First-principles data

r2SCAN gives Mo substituting for V in V3S4 (P63/m) (1 in 12) a density of states within about 0.4 eV of the Fermi level of 0.452 states/eV per atom.
HSE06 predicts that a freestanding sheet of Pd2GeO6 has a lattice constant a of 2.960 Å, a lattice constant b of 15.44 Å and a height between the outermost atoms of 1.939 Å.
r2SCAN+SOC gives the (110) face of Rh3Pd (P4/mmm) (slab thickness = 3.8 Å) a work function of 5.1 eV.
vdW-DF-C09 predicts that the (101) face of CoSn2 (cobalt distannide) (I4/mcm) (slab thickness = 6.1 Å) has a density of states within about 0.2 eV of the Fermi level of 0.764 states/eV per atom.